DFT results

| crystal | symmetry | case | functional | remark | result |
|---|---|---|---|---|---|
| La1 O4 Ta1 | I4_1/a | - | GW (G0W0 from r²SCAN) | - | calculated lowest direct bandgap 6.982 eV |
| Al3 In1 Se4 | Pm-3m | uniaxial strain ε = +1.6% along [110] | optB88-vdW | - | minimum optical phonon frequency ω_min at the Γ point (imaginary modes negative) 43.83 cm^-1 |
| Ir1 Ni4 Zn5 | P4/mmm | - | DFT-LDA | doubtful: it includes the strain energy of another functional's geometry | formation energy per atom -0.24 eV atom⁻¹ |
| MgO2 | Pa-3 | -0.5% biaxial strain in the (001) plane | MS-PBEl | - | E_strain 0.557 meV per atom; mean biaxial stress (tension positive) -1.379 GPa |
| Mo7 Ta1 | P4/mmm | - | HISS+SOC | - | mean atomic volume 15.6 A^3/atom |
| C1 N3 Ti2 V2 | Cmmm | - | PET-OMat-S (machine-learned potential) | - | formation energy per atom -1.25 eV atom⁻¹ |
| Nb2 S1 Se1 Ti2 | Imma | - | optB88-vdW | - | mean atomic volume 18.3 A^3/atom |
| Hf1 Li1 Pb1 Rh1 | F-43m | - | TM | - | formation energy per atom -0.49 eV atom⁻¹ |
| Ca1 O6 Pb2 Pt1 | Cmmm | P = 2.5 GPa | DFT (PBEsol) | - | calculated band gap 0.00 eV |
| Cu1 Sb1 Zn1 | Cmcm | lattice fixed to that of CuZnBi | rVV10 | without LO-TO splitting | highest optical phonon frequency at Γ 209 cm^-1 |
| Hf1 Mg1 Sc1 | P3m1 | - | HSE12 | - | mean density of states in a window of roughly ±0.2 eV centred on EF 0.477 states/eV per atom; mean Fermi velocity ⟨vF⟩ 2.966 10⁵ m/s; G_Hill 45.55 GPa; VRH-averaged elastic modulus E 110.2 GPa; elastic stiffness constant C11 141.6 GPa; elastic stiffness constant C12 40.18 GPa |
| AlB2-type HfB2 | P6/mmm | uniaxial strain ε = +2% along [1-100] | PET-OMAD-S (machine-learned potential) | - | minimum optical phonon frequency ω_min at the Γ point (imaginary modes negative) 405.8 cm^-1 |
| Ca1 O2 | C2/c | - | r²SCAN+D3(BJ)-ATM | - | calculated lowest direct bandgap 3.728 eV |
| C1 Y3 Zn1 | Pm-3m | - | MACE-MPA-0 (machine-learned potential) | - | formation energy per atom -0.29 eV atom⁻¹ |
| As1 Ba2 Lu1 O6 | Fm-3m | - | r²SCAN-L | doubtful | harmonic mean of the directional hole effective masses 1.691 mₑ |
| In1 Y2 | P6_3/mmc | - | PBEsol+SOC | - | mean density of states in a window of roughly ±0.2 eV centred on EF 1.392 states/eV per atom |
| Zn3HfTi2N6 | C2/m | - | r2SCAN meta-GGA | - | formation energy per atom -0.98 eV atom⁻¹ |
| Os1 Ru1 Se4 | P2_1/c | - | PET-OMAD-S (machine-learned potential) | - | G_Hill 99.79 GPa; VRH-averaged elastic modulus E 245.8 GPa; ω_max(Γ) of the simulation cell 266.9 cm^-1; ΔH_mix relative to RuSe2 (Pa-3) and OsSe2 (Pa-3) -0.948 meV per atom; Poisson's ratio (Voigt–Reuss–Hill average) 0.232; isotropic aggregate VP 5.427 km/s |
| Pb3 Pt4 Si1 Ti4 | Amm2 | - | WC | - | calculated band gap 0.54 eV |
| BaCu2Al | R-3m | +2.25% uniaxial strain along [0001] | DFT-LDA | - | minimum optical phonon frequency ω_min at the Γ point (imaginary modes negative) 58.21 cm^-1 |
| Ba2 Pt1 Se1 | R-3m | - | GW (G0W0 from r²SCAN) | - | calculated lowest direct bandgap 2.472 eV |
| C1 Si3 | P-3m1 | - | HSE12s | - | minimum optical phonon frequency ω_min at the Γ point (imaginary modes negative) 94.25 cm^-1 |
| Al1 Ga3 P4 | P-4m2 | biaxial ε∥ = +0.75%, (001) plane | HSE06 hybrid DFT | - | calculated lowest direct bandgap 2.212 eV |
| BeHgCdTe3 | Imm2 | - | r2SCAN meta-GGA | - | formation energy per atom -0.35 eV atom⁻¹ |